Calculated properties

## alpha-quartz SiO2 (P3221), N on O's site, charge -1, atom: Si with 1 N at 1.62 Å and 3 O at 1.65 to 1.66 Å, 1.6 Å from the defect
DFT (r2SCAN) results
QTAIM atomic charge of Si in the ground state: 3.17 e
Δq$_{Bader}$(Si) relative to the pristine bulk: -0.06 e